First-principles data

| formula | symmetry | method | stiffness matrix element C$_{44}$ [GPa] | stiffness matrix element C$_{55}$ [GPa] | stiffness matrix element C$_{66}$ [GPa] |
|---|---|---|---|---|---|
| PdGe2 | Pnnm | DFT (r2SCAN) | 25.9 | 71.7 | 59.6 |